Computed values

orthorhombic Sr3Al2SnGe (space group Imm2), (100) slab, 4.3 Å film by r²SCAN → surface formation energy 0.8 J m-2
tetragonal V8Sn (space group I4/mmm), (101) slab, 11.5 Å film by GGA-PBEsol → surface formation energy 2.4 J m-2
monoclinic Ca2W2N5 (space group C2/m), (110) slab, 14.0 Å film by rMS-RPBEl (remark: doubtful: it includes the strain energy of another functional's geometry) → surface formation energy 1.0 J m-2
RuRhPt2Al4 (space group P4mm), (110) surface, 10.9 Å film by AM05 (remark: doubtful: it includes the strain energy of another functional's geometry) → surface formation energy 1.8 J m-2